Calculated properties

1. HgGeSb2 [I-42d], (110) slab, film thickness 6.7 Å: r²SCAN+SOC work function 4.8 eV
2. YbAuIn2 [Cmcm], (001) slab, film thickness 11.3 Å: hybrid DFT (HSE06) work function 4.1 eV
3. Y6CSe3S2 [C2/m], (100) slab, film thickness 9.5 Å: DFT-PBEsol work function 3.5 eV
4. Ag3Cu [P4/nmm], (100) surface, 7.1 Å film: hybrid DFT (HSE06) work function 4.1 eV